Formula  Space group  System  Method  Remark  Result
LuPaO4  C2/m  -  SCAN  -  mass per unit volume 10.40 g/cc
Mn1 Pt3 Se7  #147  -  r2SCAN+rVV10  -  atomic volume 21.4 Å³ per atom
Ag1 Cl6 Cu1 Re1  #4  -  optB86b-vdW  -  formation energy -0.68 eV/atom
Ca1 N6  #70  -  HSE06  -  computed band-gap energy 4.77 eV
ordered Mg0.2Cd0.8O  #87  -  r2SCAN  -  optical dielectric constant calculated with r2SCAN 5.17
Gd2 Ir1 Te1  #63  -  r2SCAN+rVV10  the magnetic order is undecided  maximum on-site magnetic moment 7.14 μB; Js 1.65 T; magnitude of the spin polarisation of the Fermi-level density of states 46 %; E(lowest non-FM order) − E(FM) 2 meV per magnetic atom
Ga2 Ge1 S1  #115  (001) slab  r2SCAN  -  surface energy 0.78 J/m^2
TlCu2GeTe4  I-42m  -  r2SCAN+rVV10  -  shear modulus 10 GPa; modulus of elasticity 28 GPa
Cd2 Nb1 O7 Ta1  #74  (010) slab  r2SCAN  -  surface energy 1.15 J/m^2
Cu2 Ge3 O8  #12  (001) slab  r2SCAN+U+rVV10  -  ionization energy 7.08 eV
Mg4 O10 Ti3  #15  -  HSE06  -  formation energy -3.03 eV/atom
Bi22 Cu8 Gd1 O48 Y1  #5  -  r2SCAN+U  -  shear modulus 32 GPa; modulus of elasticity 83 GPa